SnSiS2Te2 (space group P21); r2SCAN+D3(BJ); mean separation ⟨d⟩ between silicon and its 2 closest neighbors 2.135 Å; mean separation ⟨d⟩ between tin and its 2 closest neighbors 2.450 Å
PbTiTeO6 (space group P312); mBJ; effective mass of electrons 1.16 m₀